HfO2 (Pbca) by GW (G₀W₀@r2SCAN) => calculated minimum vertical gap between the valence and conduction bands 6.15 eV, Z factor at the valence band edge 0.78, Z(CBM) 0.83, calculated fundamental gap including spin–orbit effects 6.14 eV, calculated minimum vertical band gap in the presence of SOC 6.14 eV; vs measured: HfO2 (phase not stated): smallest direct gap 5.9 eV, band gap 5.65 eV (indirect)